Simulation summary

ωB97M-V/SMD//B3LYP-D4 gives the second intermediate in the aqueous cleavage of the Si-O bond of Si(OH)F2-OH by H2F3⁻ (3 further explicit waters, etchant at 1 mol/L, associative path; at this point: adduct) a Si-O Wiberg bond order (bond to the leaving group) of 0.44, an intrinsic atomic orbital charge on the central Si of 2.03 e and an intrinsic atomic orbital charge on the leaving O of -0.73 e.
ωB97M-V/SMD//B3LYP-D4 gives the first intermediate of hydrolysis of the Si-O bond of the SiO2 cluster model SiF3-OSi(OH)3 in water (4 further explicit waters, in pure water, associative path; at this point: adduct) a Si-O Wiberg bond order (bond to the leaving group) of 0.70, an intrinsic atomic orbital charge on the central Si of 2.05 e and an intrinsic atomic orbital charge on the leaving O of -1.03 e.
ωB97M-V/SMD//B3LYP-D4 gives transition state 1 of HF cleaving the Si-O bond between Si(CH3)(OH)2 and OSiH3 in an organosilicate low-k dielectric cluster model, in water (4 further explicit waters, etchant at 1 mol/L, associative path; at this point: Si-F forms) a Si-O Wiberg bond order (bond to the leaving group) of 0.63, an intrinsic atomic orbital charge on the central Si of 1.81 e, an intrinsic atomic orbital charge on the leaving O of -1.04 e and a Si-F Wiberg bond order (forming bond) of 0.21.
ωB97M-V/SMD//B3LYP-D4 gives the first transition state in the aqueous cleavage of the Si-O bond of SiF3-OSn(OH)3 (a cluster model of a silicate of Sn) by water (helped by H3PO4) (3 further explicit waters, etchant at 1 mol/L, associative path; at this point: Si-O forms) a Si-O Wiberg bond order (bond to the leaving group) of 0.85, an intrinsic atomic orbital charge on the central Si of 2.04 e, an intrinsic atomic orbital charge on the leaving O of -1.04 e and a Si-O Wiberg bond order (forming bond) of 0.22.
ωB97M-V/SMD//B3LYP-D4 predicts that the intermediate in the aqueous cleavage of the Si-O bond of Si(OH)2-O in the ring Si(OH)2O(SiH2O)3 (a cluster model of SiO2) by OH⁻ with N(CH3)4⁺ (3 further explicit waters, etchant at 1 mol/L, its parts already together, associative path; at this point: adduct) has a Si-O Wiberg bond order (bond to the leaving group) of 0.64, an intrinsic atomic orbital charge on the central Si of 1.85 e and an intrinsic atomic orbital charge on the leaving O of -1.01 e.
ωB97M-V/SMD//B3LYP-D4 predicts that the second transition state in the aqueous cleavage of the Si-O bond of Si(GeH3)3-OH (a cluster model of SiGe) by OH⁻ (3 further explicit waters, etchant at 1 mol/L, associative path; at this point: Si-O breaks and H transfer) has a Si-O Wiberg bond order (bond to the leaving group) of 0.12, an intrinsic atomic orbital charge on the central Si of 0.70 e and an intrinsic atomic orbital charge on the leaving O of -0.92 e.
ωB97M-V/SMD//B3LYP-D4 gives the second intermediate in the aqueous cleavage of the Si-O bond of Si(CH3)(OH)2-OSi(OH)3 (a cluster model of a low-k organosilicate) by HF2⁻ with NH4⁺ (3 further explicit waters, etchant at 1 mol/L, its parts already together, associative path; at this point: adduct) a Si-O Wiberg bond order (bond to the leaving group) of 0.54, an intrinsic atomic orbital charge on the central Si of 1.83 e, an intrinsic atomic orbital charge on the leaving O of -1.04 e and a Si-F Wiberg bond order (new bond) of 0.46.
ωB97M-V/SMD//B3LYP-D4 gives the first transition state in the aqueous cleavage of the Si-O bond of SiF3-OPO(OH)2 (a cluster model of phosphosilicate glass) by H3PO4 (3 further explicit waters, etchant at 1 mol/L, associative path; at this point: Si-O forms) a Si-O Wiberg bond order (bond to the leaving group) of 0.73, an intrinsic atomic orbital charge on the central Si of 2.09 e, an intrinsic atomic orbital charge on the leaving O of -0.98 e and a Si-O Wiberg bond order (forming bond) of 0.20.
ωB97M-V/SMD//B3LYP-D4 gives the first transition state in the aqueous cleavage of the Si-O bond of Si(OH)2F-OH by OH⁻ (3 further explicit waters, etchant at 1 mol/L, associative path; at this point: Si-O forms) a Si-O Wiberg bond order (bond to the leaving group) of 0.79, an intrinsic atomic orbital charge on the central Si of 1.97 e, an intrinsic atomic orbital charge on the leaving O of -0.94 e and a Si-O Wiberg bond order (forming bond) of 0.13.
ωB97M-V/SMD//B3LYP-D4 predicts that the third transition state in the aqueous cleavage of the Si-O bond of Si(OSiH3)3-OH (a cluster model of SiO2) by water (helped by NH3) (3 further explicit waters, etchant at 1 mol/L, associative path; at this point: H transfer) has a Si-O Wiberg bond order (bond to the leaving group) of 0.41, an intrinsic atomic orbital charge on the central Si of 1.86 e and an intrinsic atomic orbital charge on the leaving O of -0.74 e.
ωB97M-V/SMD//B3LYP-D4 predicts that the fourth transition state in the aqueous cleavage of the Si-O bond of Si(OSiH3)2(O⁻)-OSiH3 (a cluster model of SiO2 in an alkali) by acid hydrolysis with H3O⁺ (3 further explicit waters, etchant at 1 mol/L, associative path; at this point: Si-O breaks) has a Si-O Wiberg bond order (bond to the leaving group) of 0.19, an intrinsic atomic orbital charge on the central Si of 1.91 e and an intrinsic atomic orbital charge on the leaving O of -0.87 e.
ωB97M-V/SMD//B3LYP-D4 predicts that the first transition state in the aqueous acid hydrolysis of the Si-O bond of Si(OSiH3)F2-OSiH3 (a cluster model of SiO2) with H3O⁺ (no further explicit waters, etchant at 1 mol/L, associative path; at this point: Si-O forms and H transfer) has a Si-O Wiberg bond order (bond to the leaving group) of 0.55, an intrinsic atomic orbital charge on the central Si of 2.06 e, an intrinsic atomic orbital charge on the leaving O of -0.80 e and a Si-O Wiberg bond order (forming bond) of 0.20.
ωB97M-V/SMD//B3LYP-D4 gives the second intermediate of Si-O bond cleavage by H2O2 (O-O bond intact) in water, computed on the SiF3-OSiH3 cluster model of SiO2 (3 further explicit waters, etchant at 1 mol/L, associative path; at this point: adduct) a Si-O Wiberg bond order (bond to the leaving group) of 0.66, an intrinsic atomic orbital charge on the central Si of 2.00 e and an intrinsic atomic orbital charge on the leaving O of -1.01 e.
ωB97M-V/SMD//B3LYP-D4 predicts that the first intermediate (IM1) of the aqueous Si(OSiH3)(OH)2-OSiH3 + H3PO4 reaction (Si–O cleavage, SiO2 cluster model) (6 further explicit waters, etchant at 1 mol/L, associative path; at this point: adduct) has a Si-O Wiberg bond order (bond to the leaving group) of 0.64, an intrinsic atomic orbital charge on the central Si of 1.86 e and an intrinsic atomic orbital charge on the leaving O of -1.01 e.
ωB97M-V/SMD//B3LYP-D4 predicts that the fourth transition state in the aqueous cleavage of the Si-O bond of Si(OSiH3)3-OH (a cluster model of SiO2) by water (helped by NH3) (3 further explicit waters, etchant at 1 mol/L, associative path; at this point: Si-O breaks) has a Si-O Wiberg bond order (bond to the leaving group) of 0.22, an intrinsic atomic orbital charge on the central Si of 1.88 e and an intrinsic atomic orbital charge on the leaving O of -0.71 e.
ωB97M-V/SMD//B3LYP-D4 gives the first intermediate in the aqueous cleavage of the Si-O bond of SiF3-OGa(OH)2(H2O) (a cluster model of a silicate of Ga) by HF2⁻ (3 further explicit waters, etchant at 1 mol/L, associative path; at this point: adduct) a Si-O Wiberg bond order (bond to the leaving group) of 0.77, an intrinsic atomic orbital charge on the central Si of 2.03 e and an intrinsic atomic orbital charge on the leaving O of -1.02 e.
ωB97M-V/SMD//B3LYP-D4 predicts that the first transition state in the aqueous acid hydrolysis of the Si-O bond of Si(OH)F2-OSiH3 (a cluster model of SiO2) with H3O⁺ (no further explicit waters, etchant at 1 mol/L, associative path; at this point: Si-O forms and H transfer) has a Si-O Wiberg bond order (bond to the leaving group) of 0.55, an intrinsic atomic orbital charge on the central Si of 2.07 e, an intrinsic atomic orbital charge on the leaving O of -0.81 e and a Si-O Wiberg bond order (forming bond) of 0.17.
ωB97M-V/SMD//B3LYP-D4 predicts that the first transition state in the aqueous cleavage of the Si-O bond of SiF3-OGa(OH)2(H2O) (a cluster model of a silicate of Ga) by OH⁻ (3 further explicit waters, etchant at 1 mol/L, associative path; at this point: Si-O forms) has a Si-O Wiberg bond order (bond to the leaving group) of 0.88, an intrinsic atomic orbital charge on the central Si of 2.06 e, an intrinsic atomic orbital charge on the leaving O of -1.02 e and a Si-O Wiberg bond order (forming bond) of 0.16.
ωB97M-V/SMD//B3LYP-D4 predicts that the first intermediate in the aqueous cleavage of the Si-O bond of Si(OH)3-OH by H3PO4 (6 further explicit waters, etchant at 1 mol/L, associative path; at this point: adduct) has a Si-O Wiberg bond order (bond to the leaving group) of 0.67, an intrinsic atomic orbital charge on the central Si of 1.87 e and an intrinsic atomic orbital charge on the leaving O of -0.88 e.
ωB97M-V/SMD//B3LYP-D4 predicts that the first intermediate (IM1) of the aqueous Si(OH)2F-OSiH3 + HF reaction (Si–O cleavage, SiO2 cluster model) (6 further explicit waters, etchant at 1 mol/L, associative path; at this point: adduct) has a Si-O Wiberg bond order (bond to the leaving group) of 0.68, an intrinsic atomic orbital charge on the central Si of 1.94 e and an intrinsic atomic orbital charge on the leaving O of -1.02 e.
ωB97M-V/SMD//B3LYP-D4 predicts that the intermediate in the aqueous cleavage of the Si-O bond of Si(OSiH3)(OH)2-OSiH3 (a cluster model of SiO2) by HF2⁻ (no further explicit waters, etchant at 1 mol/L, associative path; at this point: adduct) has a Si-O Wiberg bond order (bond to the leaving group) of 0.66, an intrinsic atomic orbital charge on the central Si of 1.90 e, an intrinsic atomic orbital charge on the leaving O of -1.03 e and a Si-F Wiberg bond order (new bond) of 0.45.
ωB97M-V/SMD//B3LYP-D4 predicts that the first intermediate of Si–O bond scission in SiH2(GeH3)-OH (SiGe cluster model) by aqueous HF2⁻ (3 further explicit waters, etchant at 1 mol/L, associative path; at this point: adduct) has a Si-O Wiberg bond order (bond to the leaving group) of 0.44, an intrinsic atomic orbital charge on the central Si of 0.94 e, an intrinsic atomic orbital charge on the leaving O of -0.81 e and a Si-F Wiberg bond order (new bond) of 0.40.
ωB97M-V/SMD//B3LYP-D4 gives the third intermediate in the aqueous cleavage of the Si-O bond of Si(OSiH3)2(O⁻)-OSiH3 (a cluster model of SiO2 in an alkali) by water (helped by H3PO4) (3 further explicit waters, etchant at 1 mol/L, associative path; at this point: adduct) a Si-O Wiberg bond order (bond to the leaving group) of 0.35, an intrinsic atomic orbital charge on the central Si of 1.87 e and an intrinsic atomic orbital charge on the leaving O of -0.85 e.
ωB97M-V/SMD//B3LYP-D4 gives the second transition state in the aqueous cleavage of the Si-O bond of SiF3-OAl(OH)3⁻ (a cluster model of a silicate of Al) by acid hydrolysis with H3O⁺ (3 further explicit waters, etchant at 1 mol/L, associative path; at this point: H transfer) a Si-O Wiberg bond order (bond to the leaving group) of 0.61, an intrinsic atomic orbital charge on the central Si of 2.01 e and an intrinsic atomic orbital charge on the leaving O of -0.96 e.
ωB97M-V/SMD//B3LYP-D4 gives the third transition state in the aqueous cleavage of the Si-O bond of Si-OH at a corner of the cube Si8O12, whose other corners bear H (a cluster model of SiO2) by HF2⁻ (3 further explicit waters, etchant at 1 mol/L, associative path; at this point: Si-O breaks) a Si-O Wiberg bond order (bond to the leaving group) of 0.22, an intrinsic atomic orbital charge on the central Si of 1.97 e and an intrinsic atomic orbital charge on the leaving O of -0.77 e.
ωB97M-V/SMD//B3LYP-D4 predicts that the intermediate that forms when the F⁻ ion cleaves the Si–O bond of an aqueous Si(OH)2F-OSi(OH)3 cluster representing SiO2 (4 further explicit waters, etchant at 1 mol/L, associative path; at this point: adduct) has a Si-O Wiberg bond order (bond to the leaving group) of 0.67, an intrinsic atomic orbital charge on the central Si of 1.95 e and an intrinsic atomic orbital charge on the leaving O of -1.03 e.
ωB97M-V/SMD//B3LYP-D4 predicts that the second transition state in the aqueous cleavage of the Si-O bond of SiH(GeH3)2-OH (a cluster model of SiGe) by OH⁻ (3 further explicit waters, etchant at 1 mol/L, associative path; at this point: Si-O breaks and H transfer) has a Si-O Wiberg bond order (bond to the leaving group) of 0.12, an intrinsic atomic orbital charge on the central Si of 0.79 e and an intrinsic atomic orbital charge on the leaving O of -0.92 e.
ωB97M-V/SMD//B3LYP-D4 gives the third transition state in the aqueous cleavage of the Si-O bond of Si(OH)3-OCH3 (a cluster model of deposited SiO2) by H3PO4 (3 further explicit waters, etchant at 1 mol/L, associative path; at this point: Si-O breaks) a Si-O Wiberg bond order (bond to the leaving group) of 0.21, an intrinsic atomic orbital charge on the central Si of 1.91 e and an intrinsic atomic orbital charge on the leaving O of -0.59 e.
ωB97M-V/SMD//B3LYP-D4 predicts that the third intermediate in the aqueous cleavage of the Si-O bond of Si(OSiH3)3-OH (a cluster model of SiO2) by water (helped by ethylenediamine) (3 further explicit waters, etchant at 1 mol/L, associative path; at this point: adduct) has a Si-O Wiberg bond order (bond to the leaving group) of 0.42, an intrinsic atomic orbital charge on the central Si of 1.85 e and an intrinsic atomic orbital charge on the leaving O of -0.74 e.
ωB97M-V/SMD//B3LYP-D4 predicts that the third transition state in the aqueous cleavage of the Si-O bond of Si(OSiH3)3-OH (a cluster model of SiO2) by water (helped by F⁻) (3 further explicit waters, etchant at 1 mol/L, associative path; at this point: Si-O breaks) has a Si-O Wiberg bond order (bond to the leaving group) of 0.23, an intrinsic atomic orbital charge on the central Si of 1.88 e and an intrinsic atomic orbital charge on the leaving O of -0.74 e.